rhombohedral Al₄GaY₃O₁₂ (R3) by DFT (PBEsol) → volume per atom 10.0 Å^3/atom
trigonal SnSiC₂ (P3m1), uniaxially strained by +1.5% along [11̄00] by DFT (PBEsol) → volume per atom 13.2 Å^3/atom
orthorhombic TiSi (Cmmm) by DFT-LDA → volume per atom 13.8 Å^3/atom
SrCa6Cd (P4/mmm), -0.8% biaxial strain in the (001) plane by DFT (PBEsol) → volume per atom 37.4 Å^3/atom
SnZnO2 (Cmc21) by rev-vdW-DF2 → volume per atom 13.8 Å^3/atom
NiInCu (I4mm), at 3 GPa by r2SCAN meta-GGA → volume per atom 13.8 Å^3/atom
tetragonal SnPbCs₂Cl₆ (P4/m) by PET-OMAD-S+D3(BJ) (machine-learned potential) → volume per atom 32.4 Å^3/atom
rhombohedral Ge₃Si₃N₈ (R3), uniaxially strained by +1.5% along [0001] by PET-OMAD-S (machine-learned potential) → volume per atom 10.5 Å^3/atom
orthorhombic NbRuO₄ (Cmmm) by PET-OMat-S (machine-learned potential) → volume per atom 11.5 Å^3/atom
tetragonal GaIn₃Se₄ (I4̄2m) by MACE-MPA-0 (machine-learned potential) → volume per atom 28.3 Å^3/atom
B4NPSb2 (R3m) by PET-OMat-S (machine-learned potential) → volume per atom 13.7 Å^3/atom
Pt2SSe3 (P-1) by PBE+D3(BJ) → volume per atom 19.2 Å^3/atom